{"compound": "Pd2NiSn4", "space_group": "R-3m, No. 166", "system": "(10-11) face, 14.4 Å film", "method": "DFT (r2SCAN)", "average DOS within approximately ±0.2 eV of the Fermi level [states/eV per atom]": 0.446}
{"compound": "Co3Pd", "space_group": "P63/mmc, No. 194", "system": "(10-10) face, 8.9 Å film", "method": "hybrid DFT (HSE06)", "average DOS within approximately ±0.2 eV of the Fermi level [states/eV per atom]": 0.238, "near-E_F spin polarization [%]": -8.11}
{"compound": "BiSb2Te4", "space_group": "R-3m, No. 166", "system": "sheet, 1 layer", "method": "rVV10", "remark": "doubtful", "average DOS within approximately ±0.2 eV of the Fermi level [states/eV per atom]": 0.517}
{"compound": "WPt2", "system": "(010) film, about 8 Å thick, with Au for the outermost Pt", "method": "DFT (PBEsol)", "average DOS within approximately ±0.2 eV of the Fermi level [states/eV per atom]": 0.908}
{"compound": "MgCu2In", "space_group": "Fm-3m", "system": "(110) surface, 8.9 Å film", "method": "DFT (LDA)", "remark": "doubtful", "average DOS within approximately ±0.2 eV of the Fermi level [states/eV per atom]": 0.299}
{"compound": "ScTi3", "space_group": "Cmcm", "method": "DFT (PBEsol)", "average DOS within approximately ±0.2 eV of the Fermi level [states/eV per atom]": 0.873}
{"compound": "In3Ga2Te5", "space_group": "I4/mmm, No. 139", "system": "(110) face, 6.1 Å film", "method": "DFT (r2SCAN)", "remark": "doubtful: the k-mesh, or the interpolation on it, may be too coarse", "average DOS within approximately ±0.2 eV of the Fermi level [states/eV per atom]": 0.347}
{"compound": "Ir3Rh2", "space_group": "I4/mmm", "system": "(110) surface, 5.7 Å film", "method": "DFT (PBEsol)", "average DOS within approximately ±0.2 eV of the Fermi level [states/eV per atom]": 1.361}